{"formula": "unsupported ultrathin film of rutile-phase GeO2 (P42/mnm) consisting of 6 cation planes parallel to (100)", "case": "2 by 2 cell, each surface having taken up 3 H2O for every 51 Å²", "xc": "PBEsol on r2SCAN+rVV10 geometries", "remark": "not checked against measurements; sensitive to the arrangement of H", "abs(E_vac(top face) − E_vac(bottom face)) [eV]": 0.00}
{"formula": "antipolar Pbca Hf0.5Zr0.5O2 (211) slab in vacuum (5 cation layers)", "case": "cations ordered in alternating Hf and Zr planes, 8 H2O added to each face of the 90 Å² surface cell, Miller indices for a 10.0 × 5.2 × 5.1 Å cell", "xc": "r2SCAN on r2SCAN+rVV10 geometries", "remark": "not checked against measurements; some molecules are loosely bound and turn easily; sensitive to the arrangement of H", "abs(E_vac(top face) − E_vac(bottom face)) [eV]": 0.42}